DFT results

| crystal | system | method | remark | result |
|---|---|---|---|---|
| the reaction SiHCl* → SiCl* + H* on Mo/Si-terminated tetragonal MoSi2(110) | - | r2SCAN+rVV10//rev-vdW-DF2 | the same calculation in rev-vdW-DF2 missed its lab check; no saddle was found on the path; the top lies below the separated reactants or products | ΔE_max of the proposed path vs. adsorbed reactant 0.07 eV |
| the reaction Rh(CH2CHCH2)(CO)2* → Rh(CH2CHCH2)(CO)* + CO* on Rh(111) precovered with 2.0 CH2CHCH2 per nm² | 1.01 nm² cell | optB88-vdW//rev-vdW-DF2 | the same calculation in rev-vdW-DF2 missed its lab check on clean surfaces' barriers; no saddle, as the path falls straight to the products; the top lies below the separated reactants or products | ΔE_max of the proposed path vs. adsorbed reactant -0.05 eV; highest energy on the proposed pathway, relative to the vapor-phase reactant -3.29 eV |
| surface reaction PF(ads) → F(ads) + P(ads) on Al-terminated NiAl(100) | - | optB88-vdW//rev-vdW-DF2 | the same calculation in rev-vdW-DF2 missed its lab check; no saddle, as the path falls straight to the products | ΔE_max of the proposed path vs. adsorbed reactant 0.11 eV |
| Co(acac)3* → Co(acac)2* + acac* on Co(0001) | acac: acetylacetonate | rev-vdW-DF2 | this method missed its lab check; close to its periodic image, so may depend on the cell's size; it probably has a faster way to split; no saddle, and the path may rise further | ΔE_max of the proposed path vs. adsorbed reactant 0.28 eV; highest energy on the proposed pathway, relative to the vapor-phase reactant -2.33 eV |
| the reaction Ru(C6H6)(chd)* → Ru(C6H6)* + chd* on Al-terminated RuAl(100) precovered with 14.9 Al per nm² | 1.61 nm² cell, chd: 1,3-cyclohexadiene | optB88-vdW//rev-vdW-DF2 | the same calculation in rev-vdW-DF2 missed its lab check on clean surfaces' barriers; the barrier may be too high, as the path starts above the reactants' lowest state; the layer is metastable; no saddle, and the path may rise further | ΔE_max of the proposed path vs. adsorbed reactant 3.11 eV; highest energy on the proposed pathway, relative to the vapor-phase reactant 2.14 eV |
| dissociation of adsorbed SiH₃CH₃ into adsorbed SiH₂CH₃ and H on W-covered, Si-terminated tetragonal WSi₂(112) (18.5 W nm⁻²) | 1.24 nm² cell | optB88-vdW//rev-vdW-DF2 | the same calculation in rev-vdW-DF2 missed its lab check on clean surfaces' barriers; an adsorbed state may be short-lived; it may split as it lands; the barrier may be far too high, as the path may not begin at the reactant's lowest pose; the layer is metastable; the barrier may be far too high, as the top wasn't joined to the reactant; no saddle, as the path falls straight to the products | ΔE_max of the proposed path vs. adsorbed reactant 0.55 eV |
| BH₂OC(CH₃)(CHC(CH₃)(O))* → BHOC(CH₃)(CHC(CH₃)(O))* + H* on Ir(211) | - | r2SCAN+rVV10//rev-vdW-DF2 | the same calculation in rev-vdW-DF2 missed its lab check; a bond is so stretched that an adsorbate may be little more than its pieces; a lower, chelated state may have been missed; the path may not begin at the reactant's pose; no saddle, as the path falls straight to the products | ΔE_max of the proposed path vs. adsorbed reactant 0.12 eV |
| Si₂H₆* dissociation into SiH₃SiH₂* and H* on Si-terminated Mo₃Si(110) with 8.9 preadsorbed Cl atoms per nm² | 1.35 nm² cell | r2SCAN+rVV10//rev-vdW-DF2 | the same calculation in rev-vdW-DF2 missed its lab check on clean surfaces' barriers; an adsorbed state may be short-lived; the layer rearranges into a higher form than its reference, and a lower one may exist; no saddle, and the path may rise further | ΔE_max of the proposed path vs. adsorbed reactant 1.09 eV |